Simulation summary

[Mn(C3H4N2)(H2O)5]²⁺(aq), octahedral, sextet, ligand bound by 1 ring N, protonated at ring N; ligand, in any protonation state: pyrazole by ωB97M-V/SMD//B3LYP-D4 with no outer waters → Wiberg index of the bond between manganese and the ligand's endocyclic nitrogen 0.21, lowest Wiberg index between manganese and an aqua ligand 0.14, highest WBI among the Mn–H2O bonds 0.15
aqueous [Mn(C2H2N3)(H2O)5]⁺ ion, octahedral, sextet, ligand bound by 1 ring N; ligand, in any protonation state: 1,2,4-triazole by ωB97M-V/SMD//B3LYP-D4 with no outer waters → Wiberg index of the bond between manganese and the ligand's endocyclic nitrogen 0.23, lowest Wiberg index between manganese and an aqua ligand 0.14, highest WBI among the Mn–H2O bonds 0.15